ωB97M-V/SMD//B3LYP-D4 with no outer waters predicts that aqueous [Sc(NO3)(H2O)5]²⁺ (pentagonal bipyramidal, singlet, ligand bound by 2 O; ligand, in any protonation state: nitrate) has an intrinsic atomic orbital charge on Sc of 1.51 e, an intrinsic atomic orbital charge on the NO3 ligand of -0.60 e, a mean intrinsic atomic orbital charge per water ligand of 0.22 e and an intrinsic atomic orbital charge on the most positive H of 0.452 e. ωB97M-V/SMD//B3LYP-D4 with no outer waters predicts that the aqueous [Sc(NH3)(H2O)7]³⁺ ion (square antiprismatic, spin multiplicity 1) has an intrinsic atomic orbital charge on Sc of 1.50 e, an intrinsic atomic orbital charge on the ammonia ligand of 0.23 e, a mean intrinsic atomic orbital charge per water ligand of 0.18 e and an intrinsic atomic orbital charge on the most positive H of 0.439 e. ωB97M-V/SMD//B3LYP-D4 with no outer waters gives the monocation [Sc(HO2)2(H2O)4]⁺ in water solution (distorted dodecahedral, singlet, ligand bound by 2 O and 2 OH, protonated at coordinated O ×2; ligand, in any protonation state: peroxide) an intrinsic atomic orbital charge on Sc of 1.38 e, a mean intrinsic atomic orbital charge per HO2 ligand of -0.52 e, a mean intrinsic atomic orbital charge per water ligand of 0.16 e and an intrinsic atomic orbital charge on the most positive H of 0.435 e.